Relaxed structures from a DFT study of interstitial O near the interface of SiO2 on the polar faces of 4H-SiC

They can include metastable forms and reference structures, such as a clean host or a free molecule. Learned potentials proposed many of the starting structures, and made any amorphous part.

A periodic cell (C91H8O64Si120, charge +1, net moment 1 μB), relaxed in r2SCAN:
283
Lattice="11.0972 0 0 -0.4268 11.089 0 -0.8096 0.6209 25.9901" pbc="T T T"
C 4.064 4.654 0.468
C 4.934 1.67 0.627
C 3.176 7.65 0.585
C 7.968 1.069 0.712
C 7.044 3.91 0.747
C 0.972 5.318 0.697
C 6.167 6.888 0.658
C 8.282 9.045 0.682
C 5.315 9.879 0.705
C 2.323 10.58 0.74
C 10.855 0.13 0.75
C 1.889 2.401 0.75
C 10.016 3.074 0.772
C 9.19 6.086 0.806
C 0.19 8.306 0.79
Si 2.751 5.872 1.108
Si 3.628 2.924 1.212
Si 5.746 5.147 1.235
Si 4.895 8.154 1.228
Si 7.044 10.354 1.228
Si 6.601 2.199 1.324
Si 7.857 7.34 1.329
Si 1.904 8.835 1.317
Si 4.039 11.079 1.328
Si 1.463 0.677 1.362
Si 0.607 3.598 1.364
Si 8.742 4.338 1.376
Si -0.217 6.603 1.421
Si 9.988 9.516 1.358
Si 9.639 1.386 1.475
C 2.749 5.857 3.073
C 4.906 8.176 3.091
C 1.471 0.679 3.249
C 6.598 2.179 3.218
C 3.618 2.921 3.158
C 5.725 5.128 3.151
C 7.876 7.333 3.224
C 1.915 8.816 3.22
C 10.004 9.532 3.247
C 7.048 10.349 3.157
C 4.041 11.076 3.212
C 9.606 1.409 3.314
C 0.618 3.626 3.251
C 8.728 4.378 3.259
C -0.209 6.585 3.285
Si 4.466 6.445 3.58
Si 6.179 0.452 3.837
Si 3.183 1.198 3.839
Si 5.308 3.403 3.825
Si 2.337 4.142 3.803
Si 7.417 5.61 3.837
Si 1.519 7.077 3.833
Si 6.61 8.616 3.789
Si 3.615 9.353 3.819
Si 0.212 1.906 3.907
Si 8.301 2.648 3.877
Si 10.441 4.857 3.88
Si 9.588 7.814 3.875
Si 0.624 10.033 3.867
Si 8.737 10.771 3.879
C 4.547 6.811 5.357
C 6.182 0.411 5.74
C 3.17 1.182 5.749
C 5.319 3.308 5.745
C 2.285 4.071 5.736
C 6.65 8.633 5.705
C 3.598 9.395 5.729
C 0.19 1.878 5.787
C 8.299 2.631 5.766
C 10.425 4.848 5.768
C 7.372 5.597 5.753
C 1.554 7.043 5.755
C 9.589 7.797 5.764
C 0.628 10.012 5.766
C 8.747 10.769 5.766
O 4.297 5.702 6.169
Si 4.942 8.286 6.349
Si 1.477 0.655 6.402
Si 9.583 1.392 6.389
Si 6.606 2.096 6.383
Si 3.593 2.864 6.397
Si 0.593 3.589 6.389
Si 8.716 4.353 6.384
Si -0.22 6.57 6.381
Si 7.854 7.338 6.363
Si 1.931 8.803 6.389
Si 10.015 9.528 6.397
Si 7.054 10.31 6.39
Si 4.035 11.075 6.386
Si 5.813 4.896 6.498
Si 2.582 5.694 6.52
C 7.858 7.325 8.236
C 4.883 8.046 8.23
C 1.477 0.659 8.292
C 9.574 1.381 8.263
C 6.587 2.11 8.272
C 3.608 2.871 8.296
C 0.631 3.613 8.271
C 8.727 4.346 8.261
C 5.743 5.065 8.316
C -0.217 6.571 8.257
C 1.91 8.789 8.276
C 10.011 9.526 8.281
C 7.019 10.272 8.284
C 4.036 11.018 8.285
C 2.722 5.807 8.35
Si 9.155 6.106 8.842
Si 7.877 0.902 8.936
Si 1.901 2.386 8.942
Si 10.033 3.089 8.873
Si 7.015 3.82 8.898
Si 6.168 6.82 8.893
Si 3.18 7.558 8.92
Si 0.196 8.294 8.912
Si 8.298 9.039 8.913
Si 5.311 9.78 8.927
Si 2.332 10.517 8.923
Si -0.666 11.255 8.919
Si 4.886 1.64 8.96
Si 4.025 4.574 8.972
Si 1.014 5.323 8.97
C 10.047 3.082 10.731
C 6.99 3.827 10.731
C 9.156 6.109 10.69
C 7.877 0.909 10.842
C 1.904 2.399 10.845
C 6.16 6.819 10.789
C 3.192 7.555 10.824
C 0.192 8.284 10.8
C 8.294 9.033 10.805
C 5.308 9.77 10.827
C 2.326 10.514 10.809
C -0.67 11.263 10.809
C 4.88 1.64 10.884
C 4.034 4.593 10.857
C 1.036 5.328 10.858
Si 8.736 4.344 11.139
Si 1.469 0.663 11.428
Si 5.772 5.081 11.419
Si -0.267 6.555 11.43
Si 7.877 7.29 11.409
Si 1.895 8.79 11.434
Si 10.012 9.533 11.415
Si 9.585 1.412 11.478
Si 6.606 2.145 11.487
Si 3.597 2.884 11.531
Si 0.597 3.605 11.491
Si 2.758 5.834 11.482
Si 4.898 8.049 11.48
Si 7.019 10.266 11.458
Si 4.019 10.985 11.495
C 8.742 4.332 12.859
C 1.475 0.666 13.281
C 5.814 5.071 13.294
C -0.291 6.528 13.327
C 7.896 7.262 13.303
C 1.876 8.787 13.306
C 10.013 9.549 13.283
C 7.017 10.268 13.343
C 6.618 2.164 13.413
C 0.562 3.614 13.435
C 2.779 5.851 13.381
C 4.915 8.044 13.418
C 4.018 10.968 13.412
C 9.582 1.442 13.451
C 3.581 2.909 13.484
Si 7.635 5.43 13.83
Si 8.355 2.869 13.915
Si 10.195 4.785 13.889
Si 4.551 6.29 13.949
Si 1.417 7.067 13.923
Si 9.59 7.809 13.877
Si 0.615 10.035 13.907
Si 6.165 0.413 13.989
Si 3.162 1.133 13.983
Si 0.225 1.861 14.018
Si 5.346 3.402 13.992
Si 6.657 8.517 13.986
Si 8.725 10.768 13.952
Si 2.244 4.185 14.069
Si 3.553 9.205 14.051
C 8.716 4.4 15.182
H 1.257 7.146 15.368
O 9.527 7.944 15.505
O 6.044 0.409 15.601
O 2.96 1.01 15.611
O 5.506 3.619 15.62
O 4.788 6.158 15.575
O 6.98 8.559 15.617
O 0.669 10.203 15.552
O 8.726 10.515 15.582
O 0.434 1.651 15.674
O 1.987 4.475 15.68
O 3.321 8.929 15.664
Si 1.533 0.535 16.245
Si 8.476 9.007 16.159
H 8.693 4.441 16.268
Si 5.18 4.909 16.55
H 10.407 1.76 17.113
Si 2.39 5.126 17.121
O 2.435 6.742 17.112
Si 3.076 8.237 17.131
Si 6.217 0.738 17.163
O 7.446 1.777 17.305
O 3.871 4.562 17.43
O 6.27 5.28 17.675
O 8.743 8.965 17.724
O 4.882 1.451 17.757
O 4.542 8.169 17.794
O 1.227 11.504 17.843
O 6.078 10.399 17.887
O 10.01 1.527 17.963
O 2.09 9.104 18.078
O 1.485 4.567 18.337
Si 8.598 2.156 18.378
O 8.717 3.779 18.504
O 8.945 6.483 18.699
Si 5.572 9.058 18.653
Si 8.383 7.984 18.956
Si 1.473 10.321 18.954
O 6.771 8.057 19.066
Si 4.554 2.209 19.157
O 2.99 2.594 19.288
Si 5.883 5.033 19.274
O 5.488 3.477 19.427
Si 8.702 5.076 19.479
O 0.049 10.015 19.64
Si 1.876 3.691 19.66
O 8.14 1.465 19.77
H 4.833 5.928 19.75
O 4.833 9.54 19.992
O 7.234 5.223 20.147
O 0.527 2.98 20.21
O 2.49 10.662 20.189
O 4.962 1.153 20.302
O 9.041 8.583 20.292
O 9.809 4.868 20.63
Si 4.046 10.756 20.681
Si 10.079 9.703 20.811
O 2.427 4.653 20.875
Si 8.657 1.178 21.267
Si -0.521 3.602 21.293
O 9.239 10.997 21.299
O 9.51 2.483 21.73
O 1.04 6.712 21.734
O -0.23 9.054 22.072
O 7.341 0.945 22.202
Si 1.638 5.261 22.159
O 4.514 10.663 22.233
O 0.4 4.233 22.496
Si 0.189 7.657 22.734
Si 5.62 11.53 23.055
O 9.957 6.824 23.188
O 2.525 5.533 23.49
O 5.221 1.572 23.834
O 1.143 7.929 24.025
O 8.82 4.487 24.086
O 4.122 3.72 24.19
O 3.945 8.207 24.239
O 6.695 8.262 24.245
O 9.775 2.06 24.314
O 5.086 6.009 24.279
O 2.387 10.141 24.305
O 8.722 10.394 24.321
O 6.176 10.67 24.296
O 0.003 11.262 24.318
O 2.619 1.614 24.359
Si 9.583 5.902 24.45
Si 3.684 5.195 24.567
Si 4.077 2.23 24.729
Si 2.443 8.584 24.723
Si 5.333 7.534 24.775
Si 7.33 9.684 24.811
Si 1.503 11.342 24.881
Si 9.638 11.65 24.87
Si 8.8 3.15 25.027
O 7.446 2.173 25.308
O -0.103 5.672 25.266
O 8.554 6.79 25.349
H 0.997 3.031 25.644
H 6.279 4.508 25.642
H 4.484 10.567 25.606
H -0.642 8.874 25.685

A periodic cell (C91H8O64Si120), relaxed in r2SCAN:
283
Lattice="11.0972 0 0 -0.4268 11.089 0 -0.8096 0.6209 25.9901" pbc="T T T"
C 4.134 4.562 0.414
C 4.966 1.598 0.62
C 3.17 7.593 0.647
C 7.981 1.012 0.729
C 1.909 2.37 0.741
C 0.998 5.282 0.697
C 6.176 6.831 0.687
C 8.287 9.007 0.699
C 10.865 0.099 0.759
C 10.037 3.032 0.775
C 7.079 3.857 0.758
C 9.209 6.05 0.819
C 0.187 8.284 0.806
C 5.314 9.782 0.771
C 2.329 10.546 0.757
Si 2.827 5.754 1.04
Si 3.664 2.853 1.197
Si 6.623 2.149 1.335
Si 5.785 5.089 1.271
Si 7.866 7.301 1.349
Si 4.887 8.051 1.328
Si 7.04 10.297 1.263
Si 1.471 0.658 1.371
Si 0.628 3.568 1.369
Si 8.772 4.299 1.39
Si -0.195 6.58 1.431
Si 1.887 8.813 1.364
Si 9.986 9.494 1.381
Si 4.051 11.013 1.352
Si 9.648 1.351 1.49
C 3.046 5.497 2.905
C 3.676 2.814 3.132
C 6.621 2.126 3.225
C 5.845 5.059 3.178
C 7.866 7.315 3.231
C 4.874 8.038 3.204
C 7.027 10.297 3.186
C 4.044 11 3.235
C 1.458 0.731 3.252
C 9.605 1.388 3.327
C 0.632 3.624 3.252
C 8.789 4.349 3.264
C -0.249 6.605 3.297
C 1.82 8.96 3.256
C 9.979 9.543 3.266
O 2.594 6.662 3.579
Si 3.202 1.145 3.845
Si 5.348 3.361 3.827
Si 2.391 4.003 3.785
Si 4.539 6.262 3.774
Si 6.575 8.56 3.829
Si 6.171 0.413 3.855
Si 0.201 1.928 3.918
Si 8.313 2.632 3.887
Si 10.476 4.861 3.906
Si 7.491 5.574 3.852
Si 9.535 7.83 3.893
Si 3.582 9.286 3.867
Si 0.571 10.139 3.891
Si 8.705 10.76 3.9
Si 1.243 7.376 4.029
C 5.311 3.38 5.733
C 2.336 4.142 5.7
C 7.44 5.601 5.747
C 4.444 6.328 5.692
C 6.567 8.57 5.733
C 6.156 0.419 5.752
C 3.174 1.181 5.754
C 0.186 1.924 5.795
C 8.289 2.642 5.77
C 10.437 4.875 5.785
C 9.551 7.831 5.781
C 3.579 9.303 5.767
C 0.59 10.077 5.79
C 8.702 10.771 5.782
C 1.398 7.157 5.852
Si 2.732 5.878 6.343
Si 1.466 0.702 6.414
Si 9.566 1.41 6.392
Si 6.577 2.141 6.377
Si 3.608 2.907 6.377
Si 0.633 3.651 6.381
Si 8.719 4.37 6.381
Si 5.72 5.111 6.354
Si -0.274 6.605 6.432
Si 7.838 7.337 6.371
Si 4.862 8.061 6.357
Si 1.874 8.856 6.443
Si 9.985 9.556 6.413
Si 6.996 10.282 6.398
Si 4.023 11.031 6.391
C 5.712 5.122 8.242
C 7.841 7.344 8.249
C 1.464 0.694 8.304
C 9.563 1.406 8.265
C 6.568 2.137 8.262
C 3.599 2.902 8.281
C 0.633 3.647 8.262
C 8.716 4.37 8.259
C 2.736 5.862 8.261
C -0.25 6.598 8.291
C 4.865 8.07 8.261
C 1.886 8.832 8.317
C 9.991 9.553 8.297
C 6.997 10.29 8.292
C 4.018 11.034 8.291
Si 6.976 3.869 8.845
Si 7.859 0.929 8.923
Si 4.869 1.667 8.941
Si 1.896 2.422 8.933
Si 10.026 3.122 8.86
Si 4.014 4.628 8.911
Si 1.034 5.365 8.92
Si 9.132 6.125 8.856
Si 6.143 6.842 8.895
Si 3.168 7.582 8.921
Si 0.174 8.321 8.928
Si 8.276 9.058 8.917
Si 5.29 9.793 8.925
Si 2.317 10.55 8.939
Si -0.679 11.284 8.922
C 10.036 3.11 10.723
C 6.968 3.86 10.697
C 9.137 6.131 10.701
C 7.863 0.935 10.836
C 1.892 2.426 10.841
C 4.019 4.625 10.825
C 1.035 5.358 10.831
C 6.147 6.842 10.794
C 3.174 7.581 10.83
C 0.174 8.311 10.814
C 8.278 9.057 10.813
C 5.292 9.795 10.833
C 2.311 10.544 10.823
C -0.684 11.289 10.815
C 4.864 1.665 10.873
Si 8.713 4.365 11.123
Si 1.456 0.693 11.428
Si 5.753 5.105 11.4
Si -0.277 6.575 11.417
Si 7.86 7.312 11.409
Si 1.88 8.815 11.435
Si 9.995 9.558 11.418
Si 9.571 1.44 11.469
Si 6.59 2.176 11.462
Si 3.586 2.916 11.508
Si 0.588 3.637 11.471
Si 2.748 5.858 11.467
Si 4.883 8.072 11.475
Si 7.003 10.291 11.455
Si 4.007 11.013 11.492
C 8.721 4.347 12.847
C 1.461 0.69 13.285
C 5.798 5.09 13.283
C -0.302 6.545 13.319
C 7.882 7.282 13.306
C 1.862 8.808 13.31
C 9.999 9.571 13.288
C 7.005 10.29 13.345
C 6.603 2.186 13.397
C 0.549 3.638 13.426
C 2.767 5.87 13.374
C 4.903 8.065 13.42
C 4.005 10.992 13.414
C 9.568 1.464 13.451
C 3.568 2.932 13.472
Si 7.618 5.448 13.819
Si 8.338 2.889 13.905
Si 10.178 4.804 13.874
Si 4.539 6.308 13.94
Si 1.405 7.084 13.915
Si 9.579 7.827 13.87
Si 0.602 10.057 13.906
Si 6.153 0.438 13.979
Si 3.149 1.159 13.978
Si 0.211 1.886 14.013
Si 5.332 3.422 13.977
Si 6.645 8.538 13.985
Si 3.542 9.227 14.046
Si 8.712 10.789 13.953
Si 2.233 4.206 14.056
C 8.7 4.418 15.172
H 1.247 7.158 15.363
O 9.522 7.958 15.501
O 6.042 0.439 15.595
O 2.949 1.04 15.611
O 5.495 3.629 15.61
O 4.779 6.169 15.571
O 6.972 8.576 15.619
O 0.66 10.223 15.553
O 8.716 10.532 15.587
O 0.421 1.672 15.676
O 1.985 4.485 15.674
O 3.316 8.949 15.664
Si 1.524 0.555 16.242
Si 8.471 9.02 16.155
H 8.679 4.46 16.258
Si 5.174 4.918 16.538
H 10.395 1.755 17.093
Si 2.388 5.133 17.112
O 2.43 6.75 17.111
Si 3.078 8.242 17.121
Si 6.218 0.741 17.157
O 7.438 1.785 17.322
O 3.869 4.573 17.429
O 6.268 5.279 17.667
O 8.748 8.963 17.722
O 4.88 1.434 17.771
O 4.549 8.163 17.776
O 1.221 11.506 17.843
O 6.09 10.395 17.864
O 10.009 1.524 17.951
O 2.103 9.108 18.08
O 1.485 4.571 18.331
Si 8.601 2.148 18.387
O 8.721 3.769 18.524
Si 5.578 9.056 18.63
O 8.948 6.477 18.706
Si 8.388 7.983 18.953
Si 1.478 10.323 18.951
O 6.775 8.058 19.058
Si 4.551 2.204 19.163
O 2.987 2.59 19.279
Si 5.88 5.031 19.265
O 5.486 3.474 19.421
Si 8.701 5.071 19.491
O 0.062 9.996 19.646
Si 1.874 3.689 19.651
H 4.83 5.925 19.742
O 8.16 1.437 19.775
O 4.831 9.548 19.959
O 7.227 5.223 20.144
O 0.521 2.982 20.196
O 2.494 10.667 20.187
O 4.957 1.158 20.321
O 9.045 8.577 20.291
O 9.803 4.863 20.649
Si 4.051 10.751 20.676
Si -0.999 9.679 20.823
O 2.432 4.641 20.868
Si 8.676 1.151 21.274
Si -0.518 3.593 21.296
O 9.272 10.981 21.311
O 9.516 2.469 21.728
O 1.06 6.686 21.764
O -0.217 9.016 22.079
O 7.361 0.894 22.201
Si 1.66 5.232 22.172
O 4.536 10.616 22.218
O 0.415 4.206 22.496
Si 0.198 7.624 22.764
Si 5.641 11.474 23.056
O 9.957 6.791 23.195
O 2.568 5.476 23.488
O 5.237 1.511 23.821
O 4.176 3.651 24.144
O 8.824 4.446 24.094
O 1.143 7.894 24.061
O 9.784 2.019 24.311
O 5.132 5.969 24.261
O 3.934 8.139 24.286
O 6.694 8.224 24.271
O 2.398 10.092 24.341
O 8.729 10.355 24.335
O 6.182 10.62 24.302
O 0.015 11.224 24.331
O 2.638 1.565 24.359
Si 3.75 5.123 24.546
Si 9.578 5.867 24.46
Si 4.104 2.172 24.725
Si 5.34 7.484 24.808
Si 2.443 8.539 24.781
Si 7.337 9.644 24.835
Si 1.514 11.303 24.903
Si 9.648 11.612 24.884
Si 8.812 3.105 25.039
O 7.467 2.112 25.319
O -0.107 5.645 25.265
O 8.552 6.756 25.357
H 1.007 3.012 25.637
H 6.316 4.458 25.654
H -0.639 8.863 25.701
H 4.474 10.42 25.669

A periodic cell (C91H8O64Si120, charge -1, net moment 1 μB), relaxed in r2SCAN:
283
Lattice="11.0972 0 0 -0.4268 11.089 0 -0.8096 0.6209 25.9901" pbc="T T T"
C 4.063 4.618 0.424
C 3.168 7.646 0.54
C 4.937 1.656 0.625
C 6.193 6.877 0.604
C 7.97 1.053 0.721
C 1.891 2.384 0.748
C 7.042 3.899 0.725
C 0.981 5.304 0.665
C 8.286 9.031 0.675
C 5.318 9.875 0.664
C 2.328 10.566 0.735
C 10.858 0.116 0.751
C 10.02 3.06 0.766
C 9.192 6.072 0.799
C 0.192 8.293 0.788
Si 2.772 5.859 1.082
Si 3.632 2.913 1.206
Si 5.728 5.155 1.223
Si 4.899 8.129 1.173
Si 7.037 10.334 1.237
Si 6.602 2.193 1.328
Si 7.856 7.323 1.322
Si 1.913 8.816 1.312
Si 4.047 11.057 1.334
Si 1.469 0.664 1.367
Si 0.616 3.59 1.364
Si 8.736 4.324 1.372
Si -0.209 6.583 1.414
Si 9.99 9.5 1.363
Si 9.64 1.374 1.482
C 2.685 5.817 3.006
C 4.915 8.191 2.999
C 5.761 5.081 3.122
C 6.597 2.155 3.22
C 3.623 2.91 3.152
C 0.621 3.604 3.248
C 8.738 4.359 3.25
C 7.866 7.318 3.217
C 1.924 8.793 3.217
C 10.007 9.519 3.249
C 7.044 10.317 3.167
C 4.038 11.048 3.22
C 1.476 0.663 3.251
C 9.606 1.39 3.321
Si 4.446 6.387 3.271
C -0.222 6.573 3.274
Si 6.175 0.429 3.837
Si 3.194 1.185 3.839
Si 5.318 3.405 3.823
Si 2.342 4.147 3.795
Si 7.421 5.588 3.835
Si 1.517 7.048 3.83
Si 6.563 8.574 3.789
Si 3.645 9.293 3.827
Si 0.215 1.894 3.904
Si 8.297 2.637 3.875
Si 10.449 4.845 3.873
Si 9.577 7.798 3.87
Si 0.634 10.014 3.866
Si 8.728 10.75 3.879
O 4.386 6.832 4.839
C 6.173 0.414 5.746
C 5.317 3.377 5.744
C 2.34 4.128 5.735
C 7.43 5.59 5.745
C 6.564 8.549 5.73
C 3.188 1.171 5.757
C 0.201 1.89 5.79
C 8.298 2.628 5.766
C 10.44 4.845 5.765
C 1.507 7.055 5.752
C 9.579 7.8 5.766
C 3.626 9.295 5.764
C 0.627 10.019 5.771
C 8.72 10.746 5.772
C 4.438 6.314 6.146
Si 1.485 0.662 6.395
Si 9.577 1.388 6.379
Si 6.587 2.131 6.372
Si 3.614 2.895 6.381
Si 0.636 3.623 6.375
Si 8.724 4.358 6.368
Si 5.761 5.066 6.445
Si -0.216 6.574 6.367
Si 7.85 7.323 6.356
Si 1.923 8.787 6.382
Si 10.011 9.524 6.39
Si 7.007 10.265 6.386
Si 4.04 11.021 6.386
Si 2.703 5.81 6.505
Si 4.888 8.089 6.491
C 7.853 7.333 8.248
C 1.479 0.669 8.297
C 9.576 1.39 8.262
C 6.581 2.128 8.271
C 3.611 2.89 8.299
C 0.639 3.627 8.27
C 8.726 4.357 8.26
C 5.735 5.098 8.32
C -0.22 6.579 8.259
C 1.909 8.795 8.291
C 10.009 9.533 8.287
C 7.013 10.283 8.297
C 4.036 11.029 8.301
C 2.724 5.832 8.38
C 4.894 8.109 8.374
Si 9.154 6.116 8.837
Si 7.874 0.917 8.921
Si 4.88 1.657 8.948
Si 1.906 2.401 8.932
Si 10.035 3.105 8.857
Si 6.998 3.849 8.877
Si 6.162 6.84 8.929
Si 0.196 8.3 8.908
Si 8.293 9.047 8.911
Si 2.333 10.524 8.923
Si -0.665 11.265 8.911
Si 4.027 4.603 8.96
Si 1.026 5.34 8.959
Si 3.185 7.574 8.961
Si 5.312 9.811 8.973
C 10.046 3.095 10.728
C 6.988 3.842 10.728
C 9.155 6.121 10.696
C 7.877 0.923 10.843
C 1.903 2.412 10.849
C 6.164 6.831 10.828
C 0.189 8.296 10.81
C 8.291 9.047 10.816
C 2.325 10.526 10.822
C -0.67 11.275 10.812
C 4.877 1.656 10.889
C 4.034 4.609 10.866
C 1.033 5.34 10.865
C 3.186 7.572 10.866
C 5.31 9.802 10.873
Si 8.732 4.355 11.13
Si 1.469 0.676 11.426
Si 5.77 5.092 11.424
Si -0.268 6.565 11.426
Si 7.879 7.302 11.416
Si 1.89 8.804 11.444
Si 10.009 9.544 11.414
Si 9.584 1.426 11.466
Si 6.604 2.161 11.476
Si 3.596 2.901 11.524
Si 0.596 3.619 11.481
Si 2.755 5.845 11.486
Si 4.899 8.068 11.495
Si 7.022 10.285 11.468
Si 4.017 11.007 11.505
C 8.739 4.343 12.857
C 1.472 0.679 13.289
C 5.813 5.081 13.308
C -0.292 6.539 13.333
C 7.898 7.275 13.319
C 1.87 8.801 13.322
C 10.011 9.562 13.29
C 6.616 2.176 13.416
C 0.56 3.626 13.438
C 2.777 5.861 13.395
C 4.914 8.059 13.442
C 7.021 10.283 13.359
C 4.012 10.985 13.428
C 9.581 1.455 13.454
C 3.578 2.921 13.491
Si 7.635 5.441 13.832
Si 8.353 2.881 13.91
Si 10.193 4.796 13.885
Si 1.414 7.077 13.927
Si 9.592 7.821 13.881
Si 0.611 10.049 13.911
Si 6.163 0.427 13.989
Si 3.157 1.149 13.989
Si 0.221 1.876 14.015
Si 5.343 3.412 13.993
Si 4.549 6.301 13.955
Si 6.658 8.531 13.995
Si 8.726 10.782 13.957
Si 2.242 4.195 14.066
Si 3.549 9.221 14.058
C 8.717 4.408 15.182
H 1.251 7.155 15.373
O 9.536 7.959 15.515
O 6.043 0.416 15.606
O 2.952 1.03 15.623
O 5.498 3.621 15.63
O 4.78 6.164 15.589
O 6.984 8.573 15.631
O 0.662 10.216 15.561
O 8.733 10.531 15.593
O 0.425 1.663 15.68
O 1.987 4.476 15.685
O 3.312 8.947 15.677
Si 1.525 0.548 16.247
Si 8.482 9.02 16.161
H 8.696 4.448 16.268
Si 5.173 4.912 16.552
H 10.394 1.757 17.086
Si 2.385 5.13 17.119
O 2.428 6.747 17.124
Si 3.068 8.243 17.132
Si 6.212 0.746 17.161
O 7.439 1.784 17.309
O 3.866 4.571 17.443
O 6.262 5.278 17.684
O 8.741 8.972 17.73
O 4.878 1.462 17.756
O 4.535 8.171 17.793
O 1.22 11.506 17.848
O 10.008 1.539 17.947
O 6.068 10.409 17.894
O 2.085 9.104 18.089
O 1.473 4.569 18.331
Si 8.597 2.157 18.377
O 8.707 3.78 18.512
O 8.93 6.484 18.702
Si 5.561 9.064 18.651
Si 8.373 7.989 18.955
Si 1.463 10.323 18.957
O 6.761 8.064 19.063
Si 4.54 2.211 19.157
O 2.975 2.59 19.275
Si 5.872 5.034 19.28
O 5.47 3.48 19.439
Si 8.692 5.077 19.486
O 0.036 10.012 19.636
Si 1.862 3.689 19.652
O 8.146 1.453 19.762
H 4.826 5.933 19.758
O 4.813 9.541 19.985
O 0.51 2.979 20.193
O 7.223 5.223 20.152
O 2.477 10.665 20.195
O 4.946 1.151 20.296
O 9.026 8.584 20.292
O 9.802 4.868 20.631
Si 4.035 10.756 20.688
Si 10.073 9.695 20.817
O 2.42 4.645 20.862
Si 8.651 1.171 21.268
Si -0.527 3.598 21.292
O 9.238 10.994 21.296
O 9.5 2.482 21.715
O 1.019 6.686 21.714
O -0.235 9.032 22.06
O 7.328 0.942 22.181
Si 1.638 5.249 22.158
O 4.517 10.658 22.227
O 0.404 4.212 22.485
Si 0.178 7.631 22.732
Si 5.622 11.523 23.064
O 9.938 6.805 23.171
O 2.534 5.516 23.469
O 5.218 1.559 23.829
O 1.152 7.91 23.991
O 4.132 3.699 24.147
O 8.809 4.461 24.068
O 5.081 6.001 24.227
O 3.948 8.204 24.203
O 6.698 8.264 24.19
O 9.769 2.044 24.302
O 2.372 10.133 24.262
O 8.731 10.382 24.311
O 6.196 10.662 24.28
O 0.005 11.262 24.312
O 2.625 1.6 24.351
Si 9.56 5.882 24.443
Si 3.695 5.17 24.557
Si 4.078 2.223 24.736
Si 5.343 7.522 24.742
Si 2.446 8.579 24.703
Si 7.339 9.665 24.809
Si 1.506 11.33 24.883
Si 9.64 11.639 24.879
Si 8.798 3.132 25.034
O -0.125 5.653 25.235
O 7.453 2.145 25.308
O 8.527 6.767 25.332
H 0.996 3.015 25.643
H 6.296 4.474 25.623
H 4.497 10.623 25.573
H -0.641 8.867 25.683
